Calculated properties

[DFT-r2SCAN] tetragonal Ba1 Ga6 Ir1 (space group P4/mmm, No. 123): theoretical bandgap energy = 0.0 eV